Computed values

Rb2KPdF6 in I4/m / r2SCAN-L / DOS within ~0.4 eV of EF: 0.302 states/eV per atom
trigonal Hf4S2Se5Te in #156 / HSE06+D3(BJ) / DOS within ~0.4 eV of EF: 0.102 states/eV per atom